Computed values

Q: What does GGA-PBEsol give for Ni2La2S (R-3m, #166)?
A: The formation energy from the elements is -1.02 eV/atom.

Task: estimate the r²SCAN result for NiSi2B29As31 (Cm, #8).
Answer: formation energy from the elements -0.07 eV/atom

Task: estimate the r²SCAN result for Zn6Ag7Pd6Rh (Cm, #8).
Answer: formation energy from the elements -0.29 eV/atom

Q: What does r²SCAN give for BeCN2 (I-42d)?
A: The formation energy from the elements is -0.53 eV/atom.

Q: What does r²SCAN give for Al15Co16B (C2/m, #12)?
A: The formation energy from the elements is -0.47 eV/atom.

Q: What does r²SCAN give for Al3Be2Cu5Y2 (Pmmn, #59)?
A: The formation energy from the elements is -0.38 eV/atom.

Task: estimate the r²SCAN result for LiYHf5Zr10O30 (P1).
Answer: formation energy from the elements -3.56 eV/atom

Task: estimate the r2SCANh result for TiMnLi2O4 (P4_122, #91).
Answer: formation energy from the elements -2.64 eV/atom